compound; space group; case; functional; result
Mo; Im-3m; randomly placed Hf atoms on Mo sites, 12.0 per 100 lattice sites; r²SCAN on PBEsol geometries; "rough share of the projected density of states at the Fermi level (on Mo) 90 %; rough share of the projected density of states at the Fermi level (on Hf) 10 %"
Al; Fm-3m; randomly placed Re atoms on Al sites, 2.9 per 100 lattice sites; r²SCAN on PBEsol geometries; "rough share of the projected density of states at the Fermi level (on Al) 78 %; rough share of the projected density of states at the Fermi level (on Re) 22 %"
Ta; Im-3m, No. 229; Ti randomly substituted for Ta, concentration of 12.0 per 100 host sites; r²SCAN on PBEsol geometries; "rough share of the projected density of states at the Fermi level (on Ta) 86 %; rough share of the projected density of states at the Fermi level (on Ti) 14 %"